DFT results

GaAlNSb (#160) was studied in PBE+D3(BJ), where its formation energy per atom equals -0.11 eV/atom.
Sr₂HfTaO₆ (#123) was studied in GGA-PBEsol (remark: doubtful: it includes the strain energy of another functional's geometry), where its formation energy per atom equals -3.14 eV/atom.
Within MACE-MPA-0 (machine-learned potential), PbCuO2 (P4/mmm) is found to have a formation energy per atom of -0.86 eV/atom.
ordered Sn₀.₁₂₅Si₀.₃₇₅Ge₀.₅ (#156) was studied in rSCAN (remark: doubtful: it includes the strain energy of another functional's geometry), where its formation energy per atom equals 0.08 eV/atom.
Within GGA-PBE, ScInYN₃ (#12) (remark: doubtful: it includes the strain energy of another functional's geometry) is found to have a formation energy per atom of -1.04 eV/atom.
Within r2SCAN meta-GGA, Nb₃C₂ (#194) is found to have a formation energy per atom of -0.48 eV/atom.
Within GGA-PBE, MoSi (#198) is found to have a formation energy per atom of -0.36 eV/atom.
InSb (P4/mmm) was studied in DFT-LDA (remark: doubtful: it includes the strain energy of another functional's geometry), where its formation energy per atom equals 0.10 eV/atom. In the lab, InSb (F-43m) shows a formation enthalpy of -0.161 eV/atom (298 K).
Within GGA-PBEsol, ScTaGa₂ (#25) is found to have a formation energy per atom of -0.23 eV/atom.
Within MS2, TiWRh₂ (#123) is found to have a formation energy per atom of -0.42 eV/atom.
In3GaSe3S (P3m1) was studied in r2SCAN meta-GGA (remark: doubtful: it includes the strain energy of another functional's geometry), where its formation energy per atom equals -0.66 eV/atom.
PtCu (P63/mmc) was studied in r2SCAN meta-GGA (remark: doubtful: it includes the strain energy of another functional's geometry), where its formation energy per atom equals -0.17 eV/atom.
Within SevenNet-0 (machine-learned potential), Ta5TiC6 (C2/m) is found to have a formation energy per atom of -0.71 eV/atom.
WIrCoNi (#47) was studied in SevenNet-l3i5 (machine-learned potential), where its formation energy per atom equals -0.12 eV/atom.
Within optB88-vdW, ferroelectric orthorhombic HfO₂ is found to have a formation energy per atom of -3.95 eV/atom. Experiment gives HfO2 (phase not stated) a formation enthalpy of -271.5 kcal/mol (298 K).
Within r2SCAN meta-GGA, BeIn₂P₂S (#187) is found to have a formation energy per atom of -0.16 eV/atom.
WNBr (P-6m2) was studied in rVV10, where its formation energy per atom equals 0.21 eV/atom.
An ultrathin sheet of ordered Mo₀.₅W₀.₅STe was studied in PET-OMAD-S (machine-learned potential), where its formation energy per atom equals -0.47 eV/atom.
ordered Mg₀.₅Zn₀.₅O (#156) was studied in GGA-PBEsol, where its formation energy per atom equals -2.10 eV/atom.
B2 NiGa (Pm-3m) was studied in DFT-LDA, where its formation energy per atom equals -0.43 eV/atom. Measurements on it find a formation enthalpy of -0.47 eV/atom (B2).
Sb2GaP3 (Imm2) was studied in GGA-PBEsol, where its formation energy per atom equals 0.03 eV/atom.
Cu₃Ti₄O₁₂ (#204) was studied in SevenNet-l3i5 (machine-learned potential), where its formation energy per atom equals -2.04 eV/atom.
ordered Hf₀.₅Zr₀.₅S₂ (#11) was studied in GGA-PBEsol, where its formation energy per atom equals -1.59 eV/atom.
Within PBE+D3(BJ), W₂MoNbS₈ (#156) is found to have a formation energy per atom of -1.02 eV/atom.
InAlAs2 (P3m1) was studied in GGA-PBE, where its formation energy per atom equals -0.33 eV/atom.
Within r2SCAN meta-GGA, AlNbO₄ (#113) (remark: doubtful: it includes the strain energy of another functional's geometry) is found to have a formation energy per atom of -2.88 eV/atom.
Zn₄SiS₆ (#9) was studied in MACE-MPA-0 (machine-learned potential), where its formation energy per atom equals -0.71 eV/atom.
Within DFT-LDA, RbBiF₆ (#148) is found to have a formation energy per atom of -2.24 eV/atom.
K₂CaSiO₄ (#121) was studied in SevenNet-0 (machine-learned potential), where its formation energy per atom equals -2.35 eV/atom.
Mn2HgTe3 (Imm2) was studied in GGA-PBE (remark: not the ground state), where its formation energy per atom equals -0.11 eV/atom.
MnFe₂Pd₃Ni₆ (#6) was studied in GGA-PBEsol, where its formation energy per atom equals -0.06 eV/atom.
Within r²SCAN+rVV10+SOC, SeS2 (C2) (P1 order with 33% unlike pairs) (remark: doubtful: it includes the strain energy of another functional's geometry) is found to have a formation energy per atom of -0.03 eV/atom.